Simulation summary

| Formula | Space group | Method | Result |
|---|---|---|---|
| ThRuGa2 | P21/m, #11 | DFT (r2SCAN) | occupation n_4s per Ga atom 1.0; mean energy of the filled gallium 4s states measured from the Fermi level -7.02 eV; occupation n_4p per Ga atom 2.0; mean energy of the filled gallium 4p states measured from the Fermi level -3.14 eV |
| Ca2Au3Sn | Fmmm, #69 | DFT (r2SCAN) | calculated band gap with SOC 0.00 eV |